DFT results

[r2SCAN molecular dynamics] bare Si(100), with buckled dimers (p(2×2)), one impact of a neutral 25 eV Ne atom, incident along the normal, on a line that passes 1.79 Å from Si at the top and 0.84 Å from Si 1.4 Å below the top, slab at 0 K, depths below the host's highest atom, negative above it (remark: one trajectory, not a mean): kinetic energy (KE) of the substrate atoms at a simulation time of 208.4 fs = 5.68 eV, kinetic energy (KE) of the substrate atoms at a simulation time of 544.4 fs = 6.27 eV
[r2SCAN molecular dynamics] hydroxylated monoclinic HfO2(-111), with 2.3 terminal OH and 2.3 bridging OH per nm², after 4.6 exchanges per nm² of OH for Cl, one impact of a neutral 25 eV Ar atom, incident along the normal, aimed at a point 0.1 Å from the highest Hf atom, on a line that passes 1.97 Å from Cl 1.2 Å above the top and 0.10 Å from Hf 0.3 Å below the top, slab at 0 K, depths below the host's highest atom, negative above it (remark: the total energy wasn't well conserved; one trajectory, not a mean): kinetic energy (KE) of the substrate atoms at a simulation time of 1.2 fs = 0.00 eV, kinetic energy (KE) of the substrate atoms at a simulation time of 7.1 fs = 0.00 eV, kinetic energy (KE) of the substrate atoms at a simulation time of 13 fs = 0.01 eV, kinetic energy (KE) of the substrate atoms at a simulation time of 19 fs = 0.13 eV, kinetic energy (KE) of the substrate atoms at a simulation time of 25.2 fs = 0.85 eV, kinetic energy (KE) of the substrate atoms at a simulation time of 33.4 fs = 4.79 eV
[r2SCAN molecular dynamics] a-SiO₂ surface model carrying 1.4 free OH per square nanometre, one impact of a neutral 5 eV Cl atom, incident along the normal, aimed at a point 0.1 Å from the highest Si atom, on a line that passes 1.28 Å from O at the top and 1.96 Å from H 0.1 Å above the top, slab at 0 K, depths below the host's highest atom, negative above it (remark: the total energy wasn't well conserved; one trajectory, not a mean; a learned potential made the glass): kinetic energy (KE) of the substrate atoms at a simulation time of 1.3 fs = 0.00 eV, kinetic energy (KE) of the substrate atoms at a simulation time of 13.3 fs = 0.01 eV, kinetic energy (KE) of the substrate atoms at a simulation time of 25.3 fs = 0.03 eV, kinetic energy (KE) of the substrate atoms at a simulation time of 38.8 fs = 0.93 eV, kinetic energy (KE) of the substrate atoms at a simulation time of 50.8 fs = 2.15 eV, kinetic energy (KE) of the substrate atoms at a simulation time of 77.8 fs = 1.66 eV
[r2SCAN molecular dynamics] Mo(110) + 0.5 ML O (3-fold hollow, 2×1), one impact of a neutral 50 eV Ar atom, θi = 0°, aim point 0.1 Å off the centre of the largest gap between the top atoms, impact parameters 1.57 Å to Mo (0.1 Å below the top) and 1.60 Å to Mo (0.1 Å below the top), T = 0 K, depth zero at the host's topmost atom and positive inward (remark: one trajectory, not a mean): kinetic energy (KE) of the substrate atoms at a simulation time of 28.3 fs = 6.50 eV, kinetic energy (KE) of the substrate atoms at a simulation time of 34.9 fs = 12.69 eV, kinetic energy (KE) of the substrate atoms at a simulation time of 39.4 fs = 18.20 eV, kinetic energy (KE) of the substrate atoms at a simulation time of 51.9 fs = 27.83 eV, kinetic energy (KE) of the substrate atoms at a simulation time of 76.1 fs = 19.08 eV, kinetic energy (KE) of the substrate atoms at a simulation time of 110 fs = 11.23 eV
[r2SCAN molecular dynamics] clean (0001) surface of ruthenium, one impact of a neutral 75 eV Ar atom, normal incidence, aimed 0.1 Å from the topmost Ru atom, impact parameters 0.10 Å to top-layer Ru and 1.48 Å to Ru lying 2.0 Å below the top, slab temperature 0 K, depth measured from the topmost host atom (negative above it) (remark: one trajectory, not a mean): kinetic energy (KE) of the substrate atoms at a simulation time of 22.7 fs = 52.06 eV, kinetic energy (KE) of the substrate atoms at a simulation time of 29.4 fs = 40.64 eV, kinetic energy (KE) of the substrate atoms at a simulation time of 36.4 fs = 34.64 eV, kinetic energy (KE) of the substrate atoms at a simulation time of 43.3 fs = 41.72 eV, kinetic energy (KE) of the substrate atoms at a simulation time of 50.2 fs = 38.95 eV, kinetic energy (KE) of the substrate atoms at a simulation time of 93.8 fs = 15.56 eV